Au4ICl7 in P1 | r²SCAN | volume: 31.0 Å³/atom
PuNiAl in No. 189 | r²SCAN | formation energy: -0.47 eV/atom
Ca2CoFeO6 in P21/c | r2SCAN+U | largest atomic moment: 3.30 μB | magnetisation: 0.76 T | size of the spin polarisation at Fermi level: 100 % | lead of parallel spins over the best other order: 21 meV per magnetic atom
Na<sub>3</sub>MnPO in No. 129 | r²SCAN | calculated band gap: 0.47 eV
NaMgBi in No. 129 | GGA-PBE | density: 4.80 g/cm³ | energy above competing phases: -117 meV/atom | cohesive energy: 2.12 eV/atom
KCaGa<sub>2</sub>Sn<sub>2</sub> in No. 194 | r²SCAN | calculated band gap: 0.00 eV
BaNi<sub>2</sub>GaGe in No. 62 | r2SCAN+rVV10 | density: 6.50 g/cm³ | energy above competing phases: 59 meV/atom | cohesive energy: 4.28 eV/atom | states at Fermi level: 0.40 per eV per atom
Ni<sub>3</sub>In<sub>2</sub>S<sub>2</sub> shandite | r²SCAN | bulk modulus: 87 GPa